Simulation summary

Compound; Symmetry; System; Theory; Remark; Result
pristine α-Al₂O₃(0001); -; "F atom (bonded to Al of the surface; F-surface Al 1.66 Å) of reacted MoF6 (split into F4Mo (on Al and O) and 2 × F (on Al)), coverage 0.73 per nm²"; PBEsol ΔSCF on r2SCAN+rVV10 geometries; "its lab check passed, but had no case like this; other products may be lower"; EB(F 1s) (adsorbate-free surface E_vac = 0, calibrated to one experimental line) 688.94 eV
F-terminated α-cristobalite SiO₂(101) (4.9 F nm⁻²); -; "etch step (*O)SiF3 + HF(g) + HF(g) → *OH + HF(g) + SiF4(g) (HF breaking the last Si-O back bond, with a second HF as the proton's relay; once the site has reacted with 2 HF), 1.63 nm² cell"; r2SCAN+rVV10; -; "zero-point energy correction to the TS energy with respect to the isolated reactants 0.08 eV; ZPE contribution to the overall reaction energy (reactants and products both separated) 0.07 eV"
elementary step Al(N(CH₃)₂)2(Me-amd)* → Al(N(CH₃)₂)2* + Me-amd* on the mixed Al/Ni termination of NiAl(110); -; Me-amd: N,N'-dimethylacetamidinate; rev-vdW-DF2; "this method missed its lab check; the saddle is mainly another motion than the bond's breaking"; "activation energy from the adsorbed reactant 0.55 eV; saddle-point energy with respect to the gaseous reactant -1.76 eV"
Mo_5/TaC(100) (clean surface); -; lowest heaped or upright form; r2SCAN+rVV10; -; "shortest Mo-Mo distance in the cluster 2.46 Å; min. distance to a surface carbon atom 2.04 Å; net Bader charge of the cluster 0.76 e; Σm_Hirshfeld over the cluster atoms (spin only) 0.0 Bohr magnetons; adhesion energy of the cluster to the support, without cluster relaxation energy (positive = attractive) 13.27 eV"
amorphous Si3N4 with 4.3 NH2 and 4.3 NH per nm²; -; "reaction Mo(CO)6 → MoC6O6(NH2)* (in which the surface's Si-N bond parts, with what it took from the surface in brackets) at a full inhibitor layer of acetylacetone (enol) (bound by Hacac + NH2* → C5H7O2* + NH3; 3.4 per nm²), less one molecule per cell,, 1.16 nm² cell"; optB88-vdW//r2SCAN+rVV10; "not checked against measurements; its edge-sharing tetrahedra may be unusually reactive; one patch of a glass that a learned potential made; the slab has a lower form"; ΔE_rxn (separated reactants → adsorbed products) 0.00 eV
a-InGaZnO (In:Ga:Zn = 2:1:3); -; "Zn atom (bonded to 4 O; 3.38 Å from the defect) at an O vacancy (charge +2; the missing O was bonded to 2 In, 1 Ga and 1 Zn; nearest metals In at 2.4 Å, In at 2.5 Å, Zn at 2.6 Å, Ga at 2.8 Å and Zn at 2.9 Å)"; LAK on r2SCAN geometries; "such values missed their lab check; a learned potential made the glass"; ⁶⁷Zn quadrupolar coupling constant C_Q 21.6 MHz
perovskite-structured SrTiO₃; -; stress-free, space group R3c, pseudocubic axes a ≤ b ≤ c; PBEsol; its symmetry isn't settled; "lattice parameter a 3.892 Å; lattice parameter b 3.892 Å; lattice parameter c 3.894 Å; volume per formula unit 58.99 Å³"
HCl adsorbed on amorphous HfO₂ with 6.7 F per nm²; -; coverage 0.84 per nm², reacted: split into Cl (on Hf) and H (on O), 1 Cl-H bond opened; r2SCAN+rVV10; "not checked against measurements; one small patch, and a learned potential made the glass; the surface is metastable, as it has a lower form; other products may be lower"; energy of reactive adsorption from the gas phase, negative for exothermic adsorption -1.43 eV
NiSi; Pnma; Zn migration by the vacancy mechanism, on Si's site, paired with a vacancy of Si, axes b < a < c; optB86b-vdW on r2SCAN geometries; "not checked against measurements; activation energies built on it missed their lab check"; "migration energy along [010] 1.32 eV; upper bound on the 3D migration barrier 1.54 eV; E_saddle,max (solute hops) − E_min (solute–vacancy pair) 0.54 eV"
clean GaAs (110); -; "reaction AsH3(g) → AsH2* + H* (dissociative adsorption; AsH2 goes to the Ga atom and H to the As atom) at two bonded surface atoms (bare Ga and bare As), 1.35 nm² cell"; ωB97M-V//r2SCAN+rVV10; not checked against measurements; "pre-reaction adsorption energy, negative when bound -0.67 eV; reaction energy relative to the separated reactants -0.73 eV"
cubic titanium mononitride; Fm3̄m; isolated [100] nanowire with a diameter of 0.59 nm, made, 12 atoms per repeat, as Ti6N6; r²SCAN; -; "fraction of bulk bonds broken in the ideal cut (bond cutoff 2.54 Å) 28 %; fraction of atoms with CN < CN_bulk in the ideal bulk-truncated structure 100 %"
hexagonal aluminium nitride; P6₃mc; cleavage fracture on (011̄2) planes, wurtzite structure, a corrugated cut whose sides interlock by 0.61 Å, with N outermost on both sides; r2SCAN+rVV10 on r2SCAN geometries; "not checked against measurements; this cut was chosen for its relaxed work, and a flat one may break fewer bonds"; rigid-block cohesive strength estimated at the separation of maximum traction in r2SCAN 62.0 GPa
cubic gold; Fm3̄m; V replacing Au at the coherent twin interface with (111) twin plane; r²SCAN; "not checked against measurements; an electronic state is unsure"; "segregation energy at the site closest to the fault plane (negative = bound) 0.066 eV; segregation energy at the lowest-energy site near the fault (negative = bound) 0.010 eV"
amorphous InGaZnO4 (cooled at 270 K/ps); -; "Zn atom (neighbours O at 1.94, 2.00, 2.06 and 2.20 Å; nearest metal Zn at 3.11 Å; 2.09 Å from the defect) at an O vacancy (charge +1; the missing O was bonded to 2 In and 2 Zn; nearest metals Zn at 1.8 Å, In at 2.0 Å, Zn at 2.1 Å, In at 2.4 Å and Ga at 3.4 Å)"; LAK on r2SCAN geometries; "not checked against measurements; a learned potential made the glass; it may ionize in a larger cell; the isotropic part lacks core polarization; this form is never the stable one in HSE06"; "⁶⁷Zn Fermi contact coupling constant 56.1 MHz; principal value of A(⁶⁷Zn) with the smallest magnitude 52.7 MHz; principal ⁶⁷Zn HFCC (middle in magnitude) 53.9 MHz; zinc-67 principal hyperfine parameter A of largest magnitude 61.6 MHz"
cubic titanium monocarbide; Fm3̄m; vacancy-assisted Co migration, on C's site, paired with a vacancy of C; RPBE on r2SCAN geometries; "not checked against measurements; a lower path may be missing; activation energies built on it missed their lab check"; "barrier to long-range 3D migration 2.11 eV; E_saddle,max (solute hops) − E_min (solute–vacancy pair) 0.51 eV"
HfO₂ in the polar orthorhombic Pca2₁ phase with Al on 12.5% of the cation sublattice, layered by filling adjacent cation planes ⊥ b in turn, and charge-compensating vacancies on 3.12% of O sites; -; stress-free, Hf28Al4O62 cell; PBEsol; not checked against measurements; calculated Eg (counting any defect levels) 4.0 eV
rutile-type TiO₂; -; (101) film strained 50% of the way to the lattice of WO2, space group P1, the ideal rutile cell's axes; PBEsol; not checked against measurements; "lattice parameter a 4.620 Å; lattice parameter b 4.742 Å; lattice parameter c 2.924 Å; volume per formula unit 32.02 Å³; maximum lattice angle deviation from 90° 1.5 degrees"
BHCl₂_ads on ruthenium (0001); -; -; detailed balance with unit sticking on optB88-vdW//rev-vdW-DF2; the same calculation in rev-vdW-DF2 missed its lab check on binding energies; "log10 k_des (s⁻¹) at 200 °C -3.8; log10 k_des (s⁻¹) at 300 °C -0.2; log10 k_des (s⁻¹) at 400 °C 2.3"
Hf interstitial within a freestanding 1T-HfS₂ monolayer; -; -; rev-vdW-DF2; "a carrier spreads over the cell; the same atoms are lower as another defect; such values missed their lab check"; "ε(+/0) − Ev 1.02 eV; Ec − ε(+/0) 0.20 eV; (+1/0) charge transition level relative to the vacuum level -5.50 eV"
the reaction BN(C(CH3)(NCH(CH3)2))(CH(CH3)2)* → iPr-amd* + B* on Cu(111); -; iPr-amd: N,N'-diisopropylacetamidinate; optB88-vdW//rev-vdW-DF2; not checked against measurements; ΔE_rxn (species adsorbed separately) 2.04 eV
hexagonal Ti₂AlN; P6₃/mmc; neutral Al vacancy defect; PBEsol on r2SCAN geometries; not checked against measurements; defect formation energy with the Al chemical potential set to bulk Al 3.17 eV
V_O near the a-Al₂O₃/a-InGa₃Zn₂O₈ interface; -; 1.7 Å into the amorphous InGa3Zn2O8 from interface 2, total charge +1, reaction: H in the O vacancy → the vacancy + H on a nearby anion; HSE06 + transition-state theory with a kT/h prefactor; "one path at one site in one model; an end point may not be fully relaxed; not checked against measurements"; "log10 of the ZPE-corrected forward rate constant in s⁻¹ at 125 °C -8.4; log10 of the ZPE-corrected forward rate constant in s⁻¹ at 400 °C 0.5"
an isolated pair of neutral Li and Se atoms; -; lowest electronic state found, relative to the separate atoms; scalar-relativistic MP2; not checked against measurements; "V(r = 0.8 Å) 52.59 eV; V(r = 0.9 Å) 34.40 eV; V(r = 1 Å) 23.30 eV; V(r = 1.1 Å) 15.80 eV; V(r = 1.2 Å) 10.40 eV; V(r = 1.3 Å) 6.466 eV"
the aqueous cleavage of the Si-O bond of SiF3-OB(OH)3⁻ (a cluster model of borosilicate glass) by H3PO4; -; 3 further explicit waters, etchant at 1 mol/L, associative path; LC-ωPBE-D3(BJ)/SMD//B3LYP-D4; "this method missed its lab check; the change with temperature is unreliable"; "log10 of the Eyring rate constant per bond (s⁻¹) at 80 °C and 1 M etchant 7.9; log10 of the Eyring rate constant per bond (s⁻¹) at 160 °C and 1 M etchant 6.5"